Simulation summary

formula & case & theory & remark & result \\
\hline
gaseous Ni(CO)3(py) & name: tricarbonyl(pyridine)nickel & ωB97M-V//ωB97X-D3(BJ) & - & ΔE for cation relaxation from the neutral equilibrium structure -0.64 eV \\
isolated S⁰–Au⁰ atom pair & lowest-energy electronic solution found, vs. two non-interacting atoms & scalar-relativistic r²SCAN & not checked against measurements & E$_{int}$ at R = 0.3 Å 7416.4 eV; E$_{int}$ at R = 0.35 Å 4986.7 eV; E$_{int}$ at R = 0.4 Å 3463.3 eV; E$_{int}$ at R = 0.45 Å 2453.8 eV; E$_{int}$ at R = 0.5 Å 1775.5 eV; E$_{int}$ at R = 0.6 Å 992.3 eV \\
gas-phase dissociative electron attachment e⁻ + CoCl2(OMe2) → CoCl2⁻ + Me2O & - & B2GP-PLYP-D3(BJ)//ωB97X-D3(BJ) & not checked against measurements; spin-contaminated & minimum energy thermochemically required for the reaction at 0 K -1.76 eV \\
CHF$_{3}$ adsorbate on Si–CH$_{3}$-functionalized α-cristobalite SiO$_{2}$(101) (Si–CH$_{3}$: 4.9 nm⁻²) & molecularly adsorbed at 0.61 per nm² & HSE06-D3//r²SCAN+rVV10 & not checked against measurements & adsorption energy E$_{ads}$ (negative = exothermic) -0.24 eV \\
w-MgSe with a 180° domain wall on (11$\bar{2}$0) & armchair inversion domain boundary, -3% biaxial strain perpendicular to the c axis & r²SCAN+rVV10 & this method missed its lab check & excess thickness due to the domain wall 10 pm \\
the gas-phase reaction [CaI2]2 → 2 CaI2 & - & a collision-limit estimate on ωB97M(2)//PBE0-D3(BJ) & not checked against measurements & log10 of an upper bound on the high-pressure rate constant in s⁻¹ at 200 °C -3.9; log10 of an upper bound on the high-pressure rate constant in s⁻¹ at 300 °C -0.2; log10 of an upper bound on the high-pressure rate constant in s⁻¹ at 400 °C 2.4 \\
P substituting for Al at the (211) twin boundary in θ-CuAl2 & solute coverage of 2.71 nm⁻² & PBEsol + Landauer transport & the same calculation in r2SCAN missed its lab check on pure metals' clean boundaries; may include another fault beside the boundary; may not be converged & segregation-induced change in GB specific resistance 0.237 fΩ m²; areal resistance 1.10 fΩ m²; mean electron reflectance 52.2 %; Landauer–Büttiker conductance per unit area 0.4726 ×10¹⁵ S/m² \\
near-interface Ge DB (three Ge back bonds) with extra H in Al$_{2}$O$_{3}$/Ge(001) & d = 0.5 Å into Ge, interface 2: lower Ge(001)/Al$_{2}$O$_{3}$ & HSE06 & one site in one model; a lower structure may be missing; not checked against measurements & E$_{b}$ (positive if bound) vs. H_i at a depth of 6.8 Å in Ge, at E$_{F}$ = E$_{v}$(Ge) 1.95 eV; energy gained on trapping H from an interstitial site 6.8 Å deep in the Ge with E$_{F}$ at Ge midgap 2.02 eV; binding energy E$_{B}$ in the n-type limit (E$_{F}$ at the Ge CBM, reference: H interstitial 6.8 Å into the Ge, positive means bound) 1.39 eV \\